Calculated properties

orthorhombic SrCaZr$_{2}$O$_{6}$ (#31) by PET-MAD-S 1.6 (machine-learned potential) → mixing enthalpy with respect to Pnma SrZrO$_{3}$ and Pnma CaZrO$_{3}$ 8.492 meV per atom